{"formula": "P4/mmm NbRu(101) on I4/m Ti5Te4(110)", "xc": "r2SCAN+rVV10", "work of separation W_sep [J m-2]": 2.26, "shortest interatomic distance across the interface [Å]": 2.49, "work function of NbRu minus that of Ti5Te4 [eV]": 0.67}
{"formula": "PdSn4 contact to CdZnTe2 (110)", "xc": "DFT-r2SCAN", "interfacial energy σ [J m-2]": 0.48}
{"formula": "crystalline CrW on a-ZrO2", "xc": "DFT-r2SCAN", "remark": "a learned potential made the glass", "work function Φ of the detached electrode [eV]": 4.850, "work per unit area to separate the interface without relaxation [J m-2]": 2.934}
{"formula": "TiAl (101)/AlF3 (10−10) interface", "xc": "r2SCAN+rVV10", "interfacial distance [Å]": 1.77}
{"formula": "a-Al0.6Zr0.4O1.7/Si gate stack", "xc": "dielectric-dependent PBE0", "remark": "a learned potential made the glass; this method failed its lab check", "calculated E_g (insulator) [eV]": 6.637}
{"formula": "Ag (111) contact to PdS2 monolayer", "xc": "r2SCAN+rVV10", "energy per unit area to separate the interface into unrelaxed slabs [J m-2]": 0.759, "interlayer distance [Å]": 2.498, "work function Φ of the contact [eV]": 4.602, "vacuum-level shift ΔE_vac upon sheet adsorption [eV]": -0.149}
{"formula": "Pt2Si contact to GaAs (110)", "xc": "r2SCAN with HSE06 band edges", "remark": "this method failed a lab check: a barrier's change between two contacts on one III–V crystal; this method failed a lab check: a barrier's change between two nitrides or other such compounds on Si or Ge", "Schottky barrier height for electrons [eV]": 0.73, "Schottky barrier height for holes [eV]": 0.49}
{"formula": "Hf5Si3 (10-11) [P63/mcm] on a ZrAl3 (101) [I4/mmm] substrate", "xc": "r2SCAN+rVV10", "work of separation W_sep [J m-2]": 3.26, "shortest interatomic distance across the interface [Å]": 2.48, "work function of Hf5Si3 minus that of ZrAl3 [eV]": -0.68}
{"formula": "crystalline ReTa on a-HfO2", "xc": "r2SCAN with HSE06 band edges", "remark": "a learned potential made the glass; doubtful", "Schottky barrier height for holes [eV]": 3.915}
{"formula": "Mg2Au on 4H-SiC(0001)", "xc": "r2SCAN with HSE06 band edges", "remark": "this method failed its lab check", "Schottky barrier height for electrons [eV]": 1.19, "Schottky barrier height for holes [eV]": 1.95}
{"formula": "P-3m1 Ti2O(10-10) on Cmcm Ta3N5(110)", "xc": "r2SCAN+rVV10", "shortest interatomic distance across the interface [Å]": 1.94, "interfacial dipole [eV]": -0.70}
{"formula": "a-Sc2Ti2O7/Si gate stack", "xc": "r2SCAN with hybrid band edges", "remark": "a learned potential made the glass; this method failed its lab check", "conduction-edge offset (barrier for electrons) [eV]": 0.273, "valence-edge offset (barrier for holes) [eV]": 3.698}
{"formula": "ZnS (110) [F-43m] on a GaN (110) [F-43m] substrate", "xc": "r2SCAN+rVV10", "work of separation W_sep [J m-2]": 0.93, "shortest interatomic distance across the interface [Å]": 2.03, "interfacial dipole [eV]": 0.45}
{"formula": "Fe(110) on AlN(10−10) (wurtzite structure)", "xc": "r2SCAN+rVV10", "interfacial distance [Å]": 1.95}
{"formula": "Ir (001)/polar orthorhombic hafnia-structured HfO2 (110) interface", "xc": "r2SCAN+rVV10 with HSE06 band edges", "Schottky barrier height for electrons [eV]": 3.13}
{"formula": "Li on AlP(110)", "xc": "r2SCAN with HSE06 band edges", "remark": "this method failed a lab check: a barrier's change between two contacts on one III–V crystal; this method failed a lab check: a barrier's change between two nitrides or other such compounds on Si or Ge", "Schottky barrier height for electrons [eV]": 0.04, "Schottky barrier height for holes [eV]": 2.22}